When Cs7B12H12 (space group R-3m) (wavelength: 555, thickness: 200) is calculated with r2SCAN, the smallest principal plasma frequency ħω_p is 1.18 eV, the intermediate principal plasma energy normalized to the largest is 1, the width of the transparency window above the lowest plasmon is 0.00 eV, the spectral reflectance at 555 nm is 6 %, the localised surface plasmon Q factor (−ε1/ε2) for 555 nm light is 0.00 and the lightness L* is 32.
We ran r2SCAN on K₅Te (space group Pmmn, no. 59) and found that its smallest principal plasma frequency ħω_p is 1.45 eV, its intermediate principal plasma energy normalized to the largest is 0.64, its flat-surface absorptance averaged over the solar spectrum is 58 %, its visible light transmission (VLT) at 10 nm film thickness is 89 %, its localised surface plasmon Q factor (−ε1/ε2) for 633 nm light is 0.32 and its spectral reflectance at 633 nm is 28 %.
We ran r2SCAN on Ca₃Sc₄O₈ (space group Cmcm, no. 63) and found that its smallest principal plasma frequency ħω_p is 0.48 eV, its intermediate principal plasma energy normalized to the largest is 0.65, its flat-surface absorptance averaged over the solar spectrum is 55 %, its visible light transmission (VLT) at 10 nm film thickness is 93 %, its localised surface plasmon Q factor (−ε1/ε2) for 633 nm light is 0.79 and its spectral reflectance at 633 nm is 41 %.
We ran r2SCAN on Tm5As2S4 (space group P2/m) (wavelength: 1064, thickness: 10) and found that its smallest principal plasma frequency ħω_p is 2.63 eV, its intermediate principal plasma energy normalized to the largest is 0.91, its width of the transparency window above the lowest plasmon is 0.79 eV, its spectral reflectance at 1064 nm is 33 %, its localised surface plasmon Q factor (−ε1/ε2) for 1064 nm light is 0.00 and its lightness L* is 59.
We ran r2SCAN on In2Ga3O7 (space group R-3m) and found that its smallest principal plasma frequency ħω_p is 0.89 eV, its intermediate principal plasma energy normalized to the largest is 1, its flat-surface absorptance averaged over the solar spectrum is 57 %, its visible light transmission (VLT) at 10 nm film thickness is 98 %, its localised surface plasmon Q factor (−ε1/ε2) for 633 nm light is 0.00 and its spectral reflectance at 633 nm is 7 %.
When In₃O₂ (space group P3̄m1, no. 164) (wavelength: 633, thickness: 10) is calculated with PBEsol, the smallest principal plasma frequency ħω_p is 2.62 eV, the intermediate principal plasma energy normalized to the largest is 1, the width of the transparency window above the lowest plasmon is 0.00 eV, the spectral reflectance at 633 nm is 76 %, the localised surface plasmon Q factor (−ε1/ε2) for 633 nm light is 2.04 and the lightness L* is 86.
When Ba2Pd (space group P42/mnm) (wavelength: 633, thickness: 10) is calculated with PBEsol, the smallest principal plasma frequency ħω_p is 1.90 eV, the intermediate principal plasma energy normalized to the largest is 0.99, the spectral reflectance at 633 nm is 54 %, the localised surface plasmon Q factor (−ε1/ε2) for 633 nm light is 0.56, the lightness L* is 72 and the CIE a* is 6.
When PdPt₂Al₆ (space group P3̄m1, no. 164) is calculated with r2SCAN, the smallest principal plasma frequency ħω_p is 7.15 eV, the intermediate principal plasma energy normalized to the largest is 1, the flat-surface absorptance averaged over the solar spectrum is 17 %, the visible light transmission (VLT) at 10 nm film thickness is 55 %, the localised surface plasmon Q factor (−ε1/ε2) for 532 nm light is 3.41 and the spectral reflectance at 532 nm is 84 %.
When Bi₂InO₆ (space group P4₂/mnm, no. 136) is calculated with r²SCAN+rVV10, the smallest principal plasma frequency ħω_p is 2.18 eV, the intermediate principal plasma energy normalized to the largest is 1, the flat-surface absorptance averaged over the solar spectrum is 77 %, the visible light transmission (VLT) at 200 nm film thickness is 39 %, the localised surface plasmon Q factor (−ε1/ε2) for 555 nm light is 0.00 and the spectral reflectance at 555 nm is 15 %.
We ran r2SCAN on ordered Rb₀.₅K₁.₅MgSb (space group P4mm, no. 99) and found that its smallest principal plasma frequency ħω_p is 0.89 eV, its intermediate principal plasma energy normalized to the largest is 1, its flat-surface absorptance averaged over the solar spectrum is 73 %, its visible light transmission (VLT) at 200 nm film thickness is 10 %, its localised surface plasmon Q factor (−ε1/ε2) for 555 nm light is 0.00 and its spectral reflectance at 555 nm is 16 %.
When ZnAl₅ (space group P6₃/mmc, no. 194) (wavelength: 633, thickness: 10) is calculated with PBEsol, the smallest principal plasma frequency ħω_p is 8.69 eV, the intermediate principal plasma energy normalized to the largest is 1, the spectral reflectance at 633 nm is 93 %, the localised surface plasmon Q factor (−ε1/ε2) for 633 nm light is 3.51, the lightness L* is 97 and the CIE a* is 0.00.
When La₃Mg₂N₄ (space group R3̄m, no. 166) is calculated with r²SCAN+rVV10, the smallest principal plasma frequency ħω_p is 0.12 eV, the intermediate principal plasma energy normalized to the largest is 1, the flat-surface absorptance averaged over the solar spectrum is 62 %, the visible light transmission (VLT) at 200 nm film thickness is 36 %, the localised surface plasmon Q factor (−ε1/ε2) for 555 nm light is 0.00 and the spectral reflectance at 555 nm is 15 %.
We ran r2SCAN on CaNbO3 (space group Pnma) (wavelength: 633, thickness: 10) and found that its smallest principal plasma frequency ħω_p is 3.29 eV, its intermediate principal plasma energy normalized to the largest is 0.97, its width of the transparency window above the lowest plasmon is 2.61 eV, its spectral reflectance at 633 nm is 44 %, its localised surface plasmon Q factor (−ε1/ε2) for 633 nm light is 1.05 and its lightness L* is 41.
When Rb₇Na₆Cu₃₀Au₁₄ (space group P4/mmm, no. 123) (wavelength: 633, thickness: 10) is calculated with r2SCAN, the smallest principal plasma frequency ħω_p is 0.75 eV, the intermediate principal plasma energy normalized to the largest is 1, the width of the transparency window above the lowest plasmon is 0.00 eV, the spectral reflectance at 633 nm is 31 %, the localised surface plasmon Q factor (−ε1/ε2) for 633 nm light is 0.00 and the lightness L* is 67.
We ran r²SCAN+rVV10 on YTe₃ (space group P2₁/m, no. 11) (wavelength: 795, thickness: 10) and found that its smallest principal plasma frequency ħω_p is 1.02 eV, its intermediate principal plasma energy normalized to the largest is 0.42, its spectral reflectance at 795 nm is 38 %, its localised surface plasmon Q factor (−ε1/ε2) for 795 nm light is 0.00, its lightness L* is 60 and its CIE a* is -1.
When Mg2AlTi9N12 (space group R3m) is calculated with r2SCAN, the smallest principal plasma frequency ħω_p is 0.15 eV, the intermediate principal plasma energy normalized to the largest is 1, the flat-surface absorptance averaged over the solar spectrum is 41 %, the visible light transmission (VLT) at 10 nm film thickness is 77 %, the localised surface plasmon Q factor (−ε1/ε2) for 633 nm light is 0.98 and the spectral reflectance at 633 nm is 48 %.
We ran r2SCAN on LiHf₃N₄ (space group I4/mmm, no. 139) and found that its smallest principal plasma frequency ħω_p is 4.13 eV, its intermediate principal plasma energy normalized to the largest is 1, its flat-surface absorptance averaged over the solar spectrum is 49 %, its visible light transmission (VLT) at 10 nm film thickness is 89 %, its localised surface plasmon Q factor (−ε1/ε2) for 633 nm light is 0.00 and its spectral reflectance at 633 nm is 20 %.
We ran r2SCAN on Cu2SCl (space group I-42d) and found that its smallest principal plasma frequency ħω_p is 2.19 eV, its intermediate principal plasma energy normalized to the largest is 0.65, its flat-surface absorptance averaged over the solar spectrum is 63 %, its visible light transmission (VLT) at 200 nm film thickness is 7 %, its localised surface plasmon Q factor (−ε1/ε2) for 555 nm light is 0.00 and its spectral reflectance at 555 nm is 16 %.
When cubic perovskite BaBiO₃ is calculated with r²SCAN+rVV10, the smallest principal plasma frequency ħω_p is 4.09 eV, the intermediate principal plasma energy normalized to the largest is 1, the flat-surface absorptance averaged over the solar spectrum is 51 %, the visible light transmission (VLT) at 10 nm film thickness is 97 %, the localised surface plasmon Q factor (−ε1/ε2) for 633 nm light is 0.00 and the spectral reflectance at 633 nm is 1 %.
When K3W2O7 (space group I4/mmm) is calculated with r²SCAN+rVV10, the smallest principal plasma frequency ħω_p is 0.49 eV, the intermediate principal plasma energy normalized to the largest is 1, the flat-surface absorptance averaged over the solar spectrum is 64 %, the visible light transmission (VLT) at 10 nm film thickness is 98 %, the localised surface plasmon Q factor (−ε1/ε2) for 633 nm light is 0.00 and the spectral reflectance at 633 nm is 5 %.
We ran PBEsol on Ca₂Y₆SbSe₇ (space group Fm3̄m, no. 225) (wavelength: 555, thickness: 200) and found that its smallest principal plasma frequency ħω_p is 3.39 eV, its intermediate principal plasma energy normalized to the largest is 1, its spectral reflectance at 555 nm is 17 %, its localised surface plasmon Q factor (−ε1/ε2) for 555 nm light is 0.00, its lightness L* is 48 and its CIE a* is -1.
When Ti2O2N (space group C2/c) is calculated with r2SCAN, the smallest principal plasma frequency ħω_p is 1.95 eV, the intermediate principal plasma energy normalized to the largest is 0.74, the flat-surface absorptance averaged over the solar spectrum is 69 %, the visible light transmission (VLT) at 200 nm film thickness is 5 %, the localised surface plasmon Q factor (−ε1/ε2) for 555 nm light is 0.00 and the spectral reflectance at 555 nm is 17 %.
We ran r2SCAN on Ca₂YC₆ (space group C2/m, no. 12) and found that its smallest principal plasma frequency ħω_p is 0.86 eV, its intermediate principal plasma energy normalized to the largest is 0.83, its flat-surface absorptance averaged over the solar spectrum is 61 %, its visible light transmission (VLT) at 10 nm film thickness is 83 %, its localised surface plasmon Q factor (−ε1/ε2) for 633 nm light is 0.33 and its spectral reflectance at 633 nm is 27 %.
When Li₃MgCu₂Si₂ (space group P4̄m2, no. 115) is calculated with r2SCAN, the smallest principal plasma frequency ħω_p is 5.26 eV, the intermediate principal plasma energy normalized to the largest is 1, the flat-surface absorptance averaged over the solar spectrum is 46 %, the visible light transmission (VLT) at 10 nm film thickness is 52 %, the localised surface plasmon Q factor (−ε1/ε2) for 633 nm light is 0.00 and the spectral reflectance at 633 nm is 23 %.